DFT results

the gas-phase reaction AlH2(hfac) → Al(hfac) + H2, hfac: hexafluoroacetylacetonate by ωB97M-V//PBE0-D3(BJ) (remark: not checked against measurements) → molar reaction enthalpy at 298 K 126.3 kJ/mol
interstitial hydrogen near the interface between amorphous HfO₂ and the underlying amorphous In₃GaZn₂O₈, 0.1 Å into the amorphous HfO2 from interface 2, bonded to 1 O at charge +1, bonded to 1 Hf + 1 In at charge -1 by HISS (remark: one site in one model; a metastable level in HSE06; its depth differs with its charge; the same calculation in HSE06 missed its lab check) → (0/-1) charge transition level above the VBM of amorphous In₃GaZn₂O₈ 1.72 eV
Si₀.₅Ge₀.₅(100)-(2×1) with its dimer atoms each bearing one Cl, etch step (*Ge)(*Si)SiCl2 → the surface without it + SiCl2(g) (SiCl2 leaving; once the site has reacted with 1 HCl), 1.22 nm² cell by rev-vdW-DF2//r2SCAN+rVV10 (remark: r2SCAN+rVV10 missed its lab check on desorption; includes the strain of a crowded layer; one random arrangement of the alloy; the product is barely a minimum) → energy to desorb the gaseous product 0.64 eV
4H-silicon carbide, F hopping between interstitial positions, path: the lowest for long-range travel within one plane, charge -1 by DFT-r2SCAN (remark: a rival form or path lies close; not checked against measurements) → volume of migration, defined as +∂E_m/∂p 4.9 Å^3, strain derivative of the migration barrier for biaxial strain in the (001) plane (tensile positive) 91 meV/%, minimum strain derivative of the migration barrier over orientations, uniaxial stress along [100] (tensile strain positive) 32 meV/%, largest (most positive) strain coefficient of the migration energy among orientations, under uniaxial tension along [100] 45 meV/%
atomic H adsorbed on Ru(0001) precovered with 1.9 dmbd per nm², 1.59 nm² cell, dmbd: 2,3-dimethylbutadiene by rev-vdW-DF2 (remark: this method missed its lab check on clean surfaces; the clean surface's cell may differ in width) → change in adsorption energy relative to the clean surface (positive = weaker binding) -0.01 eV
adsorbed SiI₃N(C(CH₃)(NCH(CH₃)₂))(CH(CH₃)₂) on CoSi₂(110) (Co/Si termination) by rev-vdW-DF2 (remark: a lower, chelated state may have been missed) → ΔE_ZPE,ads -0.03 eV, total net Bader charge summed over the adsorbate atoms 0.11 e, Δφ on adsorption at 1.62 nm² per adsorbate -0.58 eV, highest-frequency harmonic mode of the adsorbate 3058 cm-1
(0001)-oriented crystalline SiO₂ (α-quartz) with 9.7 geminal surface hydroxyls per nm², Zr atom (in C12H33N4Zr; bonded to 4 N, and to O of the surface) of reacted Zr(NEtMe)4 (turned into C12H33N4Zr (with H from the slab, on O)), coverage 0.70 per nm² by HSE06 ΔSCF on r2SCAN+rVV10 geometries (remark: not checked against measurements; other products may be lower; less sure for a transition metal in a compound) → core-level Zr 3d5/2 binding-energy shift (relative to Zr bonded to 4 N in gaseous Zr(NEtMe)4) 0.56 eV
SiMe3Cl adsorbed on bare θ-TaN(0001), ending in Ta, coverage 1.12 per nm², intact by r2SCAN+rVV10 (remark: the surface is metastable, as it has a lower form; at best metastable, as a reacted form is lower in r2SCAN+rVV10) → E_def,surf 0.12 eV, deformation energy of the adsorbate 0.34 eV, interaction term of the adsorption energy, with adsorbate and surface in their deformed geometries -1.46 eV, E_ads,nl (nonlocal dispersion part of the adsorption energy) -0.51 eV
amorphous InGaZnO4 of low density (5.53 g/cm³), O atom (neighbours Ga at 1.82 Å (which has 4 O), Zn at 1.98 Å (5 O), In at 2.14 Å (4 O); 2.4 Å from the defect) at an O vacancy (charge 0; the missing O was bonded to 1 In and 2 Ga; nearest metals Ga at 1.6 Å, In at 1.7 Å, Ga at 2.5 Å, Zn at 3.0 Å and Ga at 3.5 Å), 1 eV broadening, energy scale calibrated to ZnO's measured peak by LAK with a full core hole on r2SCAN geometries (remark: not checked against measurements; a learned potential made the glass) → O K-edge peak absorption cross section (single peak) 1.20 Mb
wurtzite AlN co-doped with Ca (12.5% of cation sites) and Hf (12.5% of cation sites), stress-free, one quasi-random Al36Ca6Hf6N48 cell by DFT-PBEsol (remark: not checked against measurements) → lattice constant a 3.263 angstrom, lattice constant c 5.073 angstrom
amorphous Ga-Zn oxide (Ga:Zn = 2:1), O atom (bonded to 3 Ga at 1.84 to 1.95 Å), defect-free, quenched sample 1 by HSE06 on r2SCAN geometries (remark: such values missed their lab check; a learned potential made the glass) → C_Q(¹⁷O) 5.08 MHz
iridium (space group Fm3̄m), Nᵢ center, under 1 bar of N2, if no compound forms by r2SCAN+rVV10 on rescaled r2SCAN geometries (remark: the same calculation in r2SCAN missed its lab check on heats of solution) → log10 of the equilibrium concentration of dissolved N in atoms per host atom at 100 °C -44.0, log10 of the equilibrium concentration of dissolved N in atoms per host atom at 400 °C -26.4, log10 of the equilibrium concentration of dissolved N in atoms per host atom at 800 °C -18.2
gaseous As(OMe)2, name: dimethoxoarsenic by ωB97X-D3(BJ) → Hirshfeld charge on As 0.32 e, Hirshfeld charge summed over the atoms of a single methoxo ligand -0.16 e, unpaired spin population on arsenic from Hirshfeld analysis 0.81, Hirshfeld spin population ρ_s of each OCH₃ ligand 0.1
diamond-cubic germanium, S_{Ge} center, net spin 0 μB at charge +2 and 1 μB at charge +1 by DD-r2SCAN (remark: such barriers missed their lab check, and real ones can be far lower) → Marcus barrier for electron capture in charge state +2 2.49 eV, classical h⁺ capture barrier (CCD curve crossing, q_initial = +1) 0.24 eV, non-radiative hole-capture barrier by Marcus theory, starting from charge state +1 0.27 eV
amorphous form of Ga₂O₃, Ga atom (bonded to 6 O; 3.83 Å from the defect) at an O vacancy (charge +2; the missing O was bonded to 4 Ga; nearest metals Ga at 2.1 Å, Ga at 2.2 Å, Ga at 2.3 Å, Ga at 2.4 Å and Ga at 3.3 Å) by LAK on r2SCAN geometries (remark: such values missed their lab check; a learned potential made the glass) → nuclear quadrupole coupling constant C_Q of ⁷¹Ga -15.0 MHz
an N dangling bond (backed by two Si) with O in place of the N near the interface of Si3N4 on Si(001), 0.6 Å into the amorphous Si3N4 from interface 2 by HISS (remark: one site in one model; not checked against measurements) → passivation reaction energy (negative if exothermic) exchanging atoms with O2 molecules and N2 molecules (Fermi level at mid-gap of Si) -4.13 eV
[In(NH₃)(H₂O)₅]³⁺ in aqueous solution, octahedral, singlet by ωB97M-V/SMD//B3LYP-D4 with no outer waters → IAO partial charge of In 1.75 e, intrinsic atomic orbital charge on the ammonia ligand 0.28 e, mean net charge per inner-sphere water molecule in the intrinsic atomic orbital basis 0.19 e, most positive H atomic charge (IAO) 0.448 e
a-InGaZnO (In:Ga:Zn = 1:2:1), Ga atom (bonded to 4 O; 3.31 Å from the defect) at interstitial H (charge -1; as H on metal; nearest metals Ga at 1.5 Å, Ga at 2.7 Å, In at 2.8 Å, Ga at 3.0 Å and Ga at 3.0 Å) by LAK on r2SCAN geometries (remark: such values missed their lab check; a learned potential made the glass; usually not the lowest form at this charge; includes a lasting rearrangement of the glass) → nuclear quadrupole coupling constant C_Q of ⁷¹Ga 18.5 MHz
OH-terminated a-WO₃ (4.1 OH/nm²) as a model for tungsten native oxide, reaction [C4H10O3P]* + Ru(tmm)(CO)3 → [C4H10O3P]Ru(tmm)(CO)2* + CO (Ru(tmm)(CO)3 = tricarbonyl(trimethylenemethane)ruthenium) at a full inhibitor layer of butylphosphonic acid (bound by BuPO3H2 + OH* → PC4H10O3* + H2O; 1.4 per nm²), less one molecule per cell,, 1.46 nm² cell by HSE06-D3(BJ)//r2SCAN+rVV10 (remark: not checked against measurements; one patch of a glass that a learned potential made) → E(adsorbed products) − E(separated reactants) 1.01 eV, reaction energy from the separated reactants to the separated products 1.27 eV
pristine C54 TiSi₂(001), O atom (bonded to N, and to Ti of the surface) of intact adsorbed NO, coverage 0.64 per nm² by RPBE ΔSCF on r2SCAN+rVV10 geometries (remark: its lab check passed, but had no case like this; the thin slab distorts; the surface is metastable, as it has a lower form; at best metastable, as a reacted form is lower) → O 1s binding energy (referenced to the Fermi level, calibrated to one measured line) 530.88 eV
dissociative (e,2e) ionization of gas-phase RuCl(CO) to CO⁺ and neutral RuCl by CCSD(T)//ωB97X-D3(BJ) (remark: not checked against measurements; a ground state's spin is unsure) → 0 K thermochemical threshold energy 15.92 eV
a-InGaZnO (In:Ga:Zn = 5:1:6), In atom (bonded to 5 O at 2.12 to 2.18 Å), defect-free, quenched sample 3 by DFT-r2SCAN (remark: such values missed their lab check, which had only other elements; a learned potential made the glass) → ¹¹⁵In nuclear quadrupole coupling constant (C_Q) -163 MHz, electric-field-gradient (EFG) asymmetry η 0.69
pseudomorphic Pd overlayer on bare TiN(111)-Ti by RPBE (remark: the same calculation in r2SCAN+rVV10 missed its lab check on wetting; the slab's magnetism may be an artefact; this method wrongly makes the bulk metal magnetic) → energy cost per film atom of growing monolayer 1 from strain-free bulk metal (negative when wetting is favoured) -1.21 eV, formation energy per atom of monolayer 2 relative to the unstrained bulk metal 0.22 eV, formation energy per atom of monolayer 3 relative to the unstrained bulk metal 0.14 eV, change in surface energy on adding the first monolayer, relative to the bulk metal -2.51 J/m²
diamond cubic silicon, Ag_{Si} center, net spin 1 μB at charge 0 and 2 μB at charge -1 by DFT-HSE06 (remark: the spin is unsure; from an extrapolated curve; such barriers missed their lab check, and real ones can be far lower) → classical electron capture barrier at charge 0 from the configuration coordinate diagram 1.40 eV